orthorhombic K2Pd3Te4 (space group Fddd), temperature: 300
functional: Boltzmann equation in PET-OMAD, on a structure that the potential relaxed and DFT didn't
ratio of coherences' conductivity κ_C to total lattice thermal conductivity at 300 K (Boltzmann equation, machine-learned force field): 29 %
fraction of the scattering of heat-carrying phonons arising from four-phonon (4ph) processes at 300 K in a Boltzmann transport calculation with a machine learning interatomic potential (MLIP): 22 %
phonon mean free path at 50% cumulative lattice thermal conductivity at 300 K (BTE, machine-learning potential): 5.3 nm

monoclinic LiP4 (space group C2/m), temperature: 300
functional: Boltzmann equation in PET-MAD, on a structure that the potential relaxed and DFT didn't
ratio of coherences' conductivity κ_C to total lattice thermal conductivity at 300 K (Boltzmann equation, machine-learned force field): 2 %
fraction of the scattering of heat-carrying phonons arising from four-phonon (4ph) processes at 300 K in a Boltzmann transport calculation with a machine learning interatomic potential (MLIP): 21 %
phonon mean free path at 50% cumulative lattice thermal conductivity at 300 K (BTE, machine-learning potential): 40.2 nm

monoclinic AgCa2TcO6 (space group P21/c), temperature: 300
functional: Boltzmann equation in PET-MAD, on a structure that the potential relaxed and DFT didn't
ratio of coherences' conductivity κ_C to total lattice thermal conductivity at 300 K (Boltzmann equation, machine-learned force field): 34 %
fraction of the scattering of heat-carrying phonons arising from four-phonon (4ph) processes at 300 K in a Boltzmann transport calculation with a machine learning interatomic potential (MLIP): 12 %
phonon mean free path at 50% cumulative lattice thermal conductivity at 300 K (BTE, machine-learning potential): 6.6 nm

rhombohedral Pb2Pt3O8 (space group R-3m), temperature: 300
functional: Boltzmann equation in PET-MAD, on a structure that the potential relaxed and DFT didn't
ratio of coherences' conductivity κ_C to total lattice thermal conductivity at 300 K (Boltzmann equation, machine-learned force field): 4 %
fraction of the scattering of heat-carrying phonons arising from four-phonon (4ph) processes at 300 K in a Boltzmann transport calculation with a machine learning interatomic potential (MLIP): 4 %
phonon mean free path at 50% cumulative lattice thermal conductivity at 300 K (BTE, machine-learning potential): 20.4 nm

CeMgAsN (space group P4/nmm), temperature: 300
functional: Boltzmann equation in PET-OMat, on a structure that the potential relaxed and DFT didn't
ratio of coherences' conductivity κ_C to total lattice thermal conductivity at 300 K (Boltzmann equation, machine-learned force field): 2 %
fraction of the scattering of heat-carrying phonons arising from four-phonon (4ph) processes at 300 K in a Boltzmann transport calculation with a machine learning interatomic potential (MLIP): 6 %
phonon mean free path at 50% cumulative lattice thermal conductivity at 300 K (BTE, machine-learning potential): 25.2 nm

tetragonal Li2SrGeS4 (space group I-42m), temperature: 300
functional: Boltzmann equation in PET-MAD, on a structure that the potential relaxed and DFT didn't
ratio of coherences' conductivity κ_C to total lattice thermal conductivity at 300 K (Boltzmann equation, machine-learned force field): 5 %
fraction of the scattering of heat-carrying phonons arising from four-phonon (4ph) processes at 300 K in a Boltzmann transport calculation with a machine learning interatomic potential (MLIP): 8 %
phonon mean free path at 50% cumulative lattice thermal conductivity at 300 K (BTE, machine-learning potential): 18.9 nm

orthorhombic PbLa2O5 (space group Imm2), temperature: 300
functional: Boltzmann equation in PET-MAD, on a structure that the potential relaxed and DFT didn't
ratio of coherences' conductivity κ_C to total lattice thermal conductivity at 300 K (Boltzmann equation, machine-learned force field): 9 %
fraction of the scattering of heat-carrying phonons arising from four-phonon (4ph) processes at 300 K in a Boltzmann transport calculation with a machine learning interatomic potential (MLIP): 5 %
phonon mean free path at 50% cumulative lattice thermal conductivity at 300 K (BTE, machine-learning potential): 22.1 nm

orthorhombic CaSc2S4 (space group Pnma), temperature: 300
functional: Boltzmann equation in PET-MAD, on a structure that the potential relaxed and DFT didn't
ratio of coherences' conductivity κ_C to total lattice thermal conductivity at 300 K (Boltzmann equation, machine-learned force field): 12 %
fraction of the scattering of heat-carrying phonons arising from four-phonon (4ph) processes at 300 K in a Boltzmann transport calculation with a machine learning interatomic potential (MLIP): 9 %
phonon mean free path at 50% cumulative lattice thermal conductivity at 300 K (BTE, machine-learning potential): 14.2 nm

trigonal La2O2Se (space group P-3m1), temperature: 300
functional: Boltzmann equation in PET-MAD, on a structure that the potential relaxed and DFT didn't
ratio of coherences' conductivity κ_C to total lattice thermal conductivity at 300 K (Boltzmann equation, machine-learned force field): 1 %
fraction of the scattering of heat-carrying phonons arising from four-phonon (4ph) processes at 300 K in a Boltzmann transport calculation with a machine learning interatomic potential (MLIP): 6 %
phonon mean free path at 50% cumulative lattice thermal conductivity at 300 K (BTE, machine-learning potential): 34.7 nm

La2O2Te (space group I4/mmm), temperature: 300
functional: Boltzmann equation in PET-MAD, on a structure that the potential relaxed and DFT didn't
ratio of coherences' conductivity κ_C to total lattice thermal conductivity at 300 K (Boltzmann equation, machine-learned force field): 1 %
fraction of the scattering of heat-carrying phonons arising from four-phonon (4ph) processes at 300 K in a Boltzmann transport calculation with a machine learning interatomic potential (MLIP): 11 %
phonon mean free path at 50% cumulative lattice thermal conductivity at 300 K (BTE, machine-learning potential): 35.0 nm

K2HfAs6O12 (space group P21/c), temperature: 300
functional: Boltzmann equation in PET-MAD, on a structure that the potential relaxed and DFT didn't
ratio of coherences' conductivity κ_C to total lattice thermal conductivity at 300 K (Boltzmann equation, machine-learned force field): 48 %
fraction of the scattering of heat-carrying phonons arising from four-phonon (4ph) processes at 300 K in a Boltzmann transport calculation with a machine learning interatomic potential (MLIP): 13 %
phonon mean free path at 50% cumulative lattice thermal conductivity at 300 K (BTE, machine-learning potential): 6.6 nm

HgZrO3 (space group R-3c), temperature: 300
functional: Boltzmann equation in PET-MAD, on a structure that the potential relaxed and DFT didn't
ratio of coherences' conductivity κ_C to total lattice thermal conductivity at 300 K (Boltzmann equation, machine-learned force field): 7 %
fraction of the scattering of heat-carrying phonons arising from four-phonon (4ph) processes at 300 K in a Boltzmann transport calculation with a machine learning interatomic potential (MLIP): 11 %
phonon mean free path at 50% cumulative lattice thermal conductivity at 300 K (BTE, machine-learning potential): 9.1 nm

hexagonal NbSeCl (space group P63mc), temperature: 300
functional: Boltzmann equation in PET-OMAD, on a structure that the potential relaxed and DFT didn't
ratio of coherences' conductivity κ_C to total lattice thermal conductivity at 300 K (Boltzmann equation, machine-learned force field): 0.0 %
fraction of the scattering of heat-carrying phonons arising from four-phonon (4ph) processes at 300 K in a Boltzmann transport calculation with a machine learning interatomic potential (MLIP): 2 %
phonon mean free path at 50% cumulative lattice thermal conductivity at 300 K (BTE, machine-learning potential): 105.7 nm

KBeB3N4 (space group P-6m2), temperature: 300
functional: Boltzmann equation in PET-MAD, on a structure that the potential relaxed and DFT didn't
ratio of coherences' conductivity κ_C to total lattice thermal conductivity at 300 K (Boltzmann equation, machine-learned force field): 1 %
fraction of the scattering of heat-carrying phonons arising from four-phonon (4ph) processes at 300 K in a Boltzmann transport calculation with a machine learning interatomic potential (MLIP): 14 %
phonon mean free path at 50% cumulative lattice thermal conductivity at 300 K (BTE, machine-learning potential): 16.3 nm

cubic VPtAl (space group F-43m), temperature: 300
functional: Boltzmann equation in PET-OMat, on a structure that the potential relaxed and DFT didn't
ratio of coherences' conductivity κ_C to total lattice thermal conductivity at 300 K (Boltzmann equation, machine-learned force field): 0.0 %
fraction of the scattering of heat-carrying phonons arising from four-phonon (4ph) processes at 300 K in a Boltzmann transport calculation with a machine learning interatomic potential (MLIP): 5 %
phonon mean free path at 50% cumulative lattice thermal conductivity at 300 K (BTE, machine-learning potential): 237.0 nm

marcasite-type RuTe2 (space group Pnnm), temperature: 300
functional: Boltzmann equation in PET-MAD, on a structure that the potential relaxed and DFT didn't
ratio of coherences' conductivity κ_C to total lattice thermal conductivity at 300 K (Boltzmann equation, machine-learned force field): 0.0 %
fraction of the scattering of heat-carrying phonons arising from four-phonon (4ph) processes at 300 K in a Boltzmann transport calculation with a machine learning interatomic potential (MLIP): 6 %
phonon mean free path at 50% cumulative lattice thermal conductivity at 300 K (BTE, machine-learning potential): 54.2 nm

Li3WO3N (space group Pmn21), temperature: 300
functional: Boltzmann equation in PET-MAD, on a structure that the potential relaxed and DFT didn't
ratio of coherences' conductivity κ_C to total lattice thermal conductivity at 300 K (Boltzmann equation, machine-learned force field): 3 %
fraction of the scattering of heat-carrying phonons arising from four-phonon (4ph) processes at 300 K in a Boltzmann transport calculation with a machine learning interatomic potential (MLIP): 5 %
phonon mean free path at 50% cumulative lattice thermal conductivity at 300 K (BTE, machine-learning potential): 55.2 nm
lattice thermal conductivity along the a axis at 300 K from the Boltzmann transport equation with a machine learning interatomic potential: 10.59 W m⁻¹ K⁻¹
lattice thermal conductivity along the b axis at 300 K from the Boltzmann transport equation with a machine-learning potential: 9.43 W m⁻¹ K⁻¹
phonon thermal conductivity along the c axis at 300 K from the BTE with an ML potential: 14.80 W m⁻¹ K⁻¹

monoclinic PtSnO4 (space group P2/m), temperature: 300, grain: 20
functional: Boltzmann equation in PET-MAD, on a structure that the potential relaxed and DFT didn't
ratio of coherences' conductivity κ_C to total lattice thermal conductivity at 300 K (Boltzmann equation, machine-learned force field): 1 %
fraction of the scattering of heat-carrying phonons arising from four-phonon (4ph) processes at 300 K in a Boltzmann transport calculation with a machine learning interatomic potential (MLIP): 15 %
phonon mean free path at 50% cumulative lattice thermal conductivity at 300 K (BTE, machine-learning potential): 43.4 nm
κ_l,avg (grain size 20 nm, 300 K, MLIP-BTE): 9.15 W m⁻¹ K⁻¹

orthorhombic K3InP2 (space group Ibam), temperature: 300
functional: Boltzmann equation in PET-MAD, on a structure that the potential relaxed and DFT didn't
ratio of coherences' conductivity κ_C to total lattice thermal conductivity at 300 K (Boltzmann equation, machine-learned force field): 20 %
fraction of the scattering of heat-carrying phonons arising from four-phonon (4ph) processes at 300 K in a Boltzmann transport calculation with a machine learning interatomic potential (MLIP): 19 %
phonon mean free path at 50% cumulative lattice thermal conductivity at 300 K (BTE, machine-learning potential): 5.8 nm

BaCaZn2Sb2 (space group P63/mmc), temperature: 300
functional: Boltzmann equation in PET-MAD, on a structure that the potential relaxed and DFT didn't
ratio of coherences' conductivity κ_C to total lattice thermal conductivity at 300 K (Boltzmann equation, machine-learned force field): 7 %
fraction of the scattering of heat-carrying phonons arising from four-phonon (4ph) processes at 300 K in a Boltzmann transport calculation with a machine learning interatomic potential (MLIP): 8 %
phonon mean free path at 50% cumulative lattice thermal conductivity at 300 K (BTE, machine-learning potential): 14.7 nm

orthorhombic ScSbO3 (space group Pnma), temperature: 300
functional: Boltzmann equation in PET-MAD, on a structure that the potential relaxed and DFT didn't
ratio of coherences' conductivity κ_C to total lattice thermal conductivity at 300 K (Boltzmann equation, machine-learned force field): 8 %
fraction of the scattering of heat-carrying phonons arising from four-phonon (4ph) processes at 300 K in a Boltzmann transport calculation with a machine learning interatomic potential (MLIP): 4 %
phonon mean free path at 50% cumulative lattice thermal conductivity at 300 K (BTE, machine-learning potential): 24.4 nm

orthorhombic MgCdGeO4 (space group Pnma), temperature: 300
functional: Boltzmann equation in PET-MAD, on a structure that the potential relaxed and DFT didn't
ratio of coherences' conductivity κ_C to total lattice thermal conductivity at 300 K (Boltzmann equation, machine-learned force field): 16 %
fraction of the scattering of heat-carrying phonons arising from four-phonon (4ph) processes at 300 K in a Boltzmann transport calculation with a machine learning interatomic potential (MLIP): 7 %
phonon mean free path at 50% cumulative lattice thermal conductivity at 300 K (BTE, machine-learning potential): 11.9 nm

orthorhombic Cs2LiAuO2 (space group Fmmm), temperature: 300
functional: Boltzmann equation in PET-MAD, on a structure that the potential relaxed and DFT didn't
ratio of coherences' conductivity κ_C to total lattice thermal conductivity at 300 K (Boltzmann equation, machine-learned force field): 15 %
fraction of the scattering of heat-carrying phonons arising from four-phonon (4ph) processes at 300 K in a Boltzmann transport calculation with a machine learning interatomic potential (MLIP): 14 %
phonon mean free path at 50% cumulative lattice thermal conductivity at 300 K (BTE, machine-learning potential): 8.5 nm

rhombohedral Hg2Pt3O8 (space group R-3m), temperature: 300
functional: Boltzmann equation in PET-MAD, on a structure that the potential relaxed and DFT didn't
ratio of coherences' conductivity κ_C to total lattice thermal conductivity at 300 K (Boltzmann equation, machine-learned force field): 4 %
fraction of the scattering of heat-carrying phonons arising from four-phonon (4ph) processes at 300 K in a Boltzmann transport calculation with a machine learning interatomic potential (MLIP): 6 %
phonon mean free path at 50% cumulative lattice thermal conductivity at 300 K (BTE, machine-learning potential): 24.7 nm

rhombohedral Na2CoRhO4 (space group R-3m), temperature: 300, grain: 20
functional: Boltzmann equation in PET-MAD, on a structure that the potential relaxed and DFT didn't
ratio of coherences' conductivity κ_C to total lattice thermal conductivity at 300 K (Boltzmann equation, machine-learned force field): 1 %
fraction of the scattering of heat-carrying phonons arising from four-phonon (4ph) processes at 300 K in a Boltzmann transport calculation with a machine learning interatomic potential (MLIP): 9 %
phonon mean free path at 50% cumulative lattice thermal conductivity at 300 K (BTE, machine-learning potential): 48.3 nm
κ_l,avg (grain size 20 nm, 300 K, MLIP-BTE): 10.3 W m⁻¹ K⁻¹

BaPr2Zn4S8 (space group P2/m), temperature: 300
functional: Boltzmann equation in PET-OMat, on a structure that the potential relaxed and DFT didn't
ratio of coherences' conductivity κ_C to total lattice thermal conductivity at 300 K (Boltzmann equation, machine-learned force field): 13 %
fraction of the scattering of heat-carrying phonons arising from four-phonon (4ph) processes at 300 K in a Boltzmann transport calculation with a machine learning interatomic potential (MLIP): 9 %
phonon mean free path at 50% cumulative lattice thermal conductivity at 300 K (BTE, machine-learning potential): 15.5 nm

monoclinic Tl3CuO2 (space group C2/c), temperature: 300
functional: Boltzmann equation in PET-MAD, on a structure that the potential relaxed and DFT didn't
ratio of coherences' conductivity κ_C to total lattice thermal conductivity at 300 K (Boltzmann equation, machine-learned force field): 37 %
fraction of the scattering of heat-carrying phonons arising from four-phonon (4ph) processes at 300 K in a Boltzmann transport calculation with a machine learning interatomic potential (MLIP): 18 %
phonon mean free path at 50% cumulative lattice thermal conductivity at 300 K (BTE, machine-learning potential): 2.8 nm

tetragonal Zn2TiSiN4 (space group I-4), temperature: 300
functional: Boltzmann equation in PET-MAD, on a structure that the potential relaxed and DFT didn't
ratio of coherences' conductivity κ_C to total lattice thermal conductivity at 300 K (Boltzmann equation, machine-learned force field): 0.0 %
fraction of the scattering of heat-carrying phonons arising from four-phonon (4ph) processes at 300 K in a Boltzmann transport calculation with a machine learning interatomic potential (MLIP): 4 %
phonon mean free path at 50% cumulative lattice thermal conductivity at 300 K (BTE, machine-learning potential): 249.5 nm

orthorhombic Cs2Cd3Te4 (space group Ibam), temperature: 300
functional: Boltzmann equation in PET-MAD, on a structure that the potential relaxed and DFT didn't
ratio of coherences' conductivity κ_C to total lattice thermal conductivity at 300 K (Boltzmann equation, machine-learned force field): 23 %
fraction of the scattering of heat-carrying phonons arising from four-phonon (4ph) processes at 300 K in a Boltzmann transport calculation with a machine learning interatomic potential (MLIP): 19 %
phonon mean free path at 50% cumulative lattice thermal conductivity at 300 K (BTE, machine-learning potential): 9.9 nm

orthorhombic K3NaGe4 (space group Cmcm), temperature: 300
functional: Boltzmann equation in PET-MAD, on a structure that the potential relaxed and DFT didn't
ratio of coherences' conductivity κ_C to total lattice thermal conductivity at 300 K (Boltzmann equation, machine-learned force field): 30 %
fraction of the scattering of heat-carrying phonons arising from four-phonon (4ph) processes at 300 K in a Boltzmann transport calculation with a machine learning interatomic potential (MLIP): 13 %
phonon mean free path at 50% cumulative lattice thermal conductivity at 300 K (BTE, machine-learning potential): 5.3 nm

orthorhombic CsNbTeO6 (space group Ima2), temperature: 300
functional: Boltzmann equation in PET-MAD, on a structure that the potential relaxed and DFT didn't
ratio of coherences' conductivity κ_C to total lattice thermal conductivity at 300 K (Boltzmann equation, machine-learned force field): 12 %
fraction of the scattering of heat-carrying phonons arising from four-phonon (4ph) processes at 300 K in a Boltzmann transport calculation with a machine learning interatomic potential (MLIP): 10 %
phonon mean free path at 50% cumulative lattice thermal conductivity at 300 K (BTE, machine-learning potential): 10.1 nm

orthorhombic NaLi5N2 (space group Imm2), temperature: 300
functional: Boltzmann equation in PET-MAD, on a structure that the potential relaxed and DFT didn't
ratio of coherences' conductivity κ_C to total lattice thermal conductivity at 300 K (Boltzmann equation, machine-learned force field): 14 %
fraction of the scattering of heat-carrying phonons arising from four-phonon (4ph) processes at 300 K in a Boltzmann transport calculation with a machine learning interatomic potential (MLIP): 13 %
phonon mean free path at 50% cumulative lattice thermal conductivity at 300 K (BTE, machine-learning potential): 4.6 nm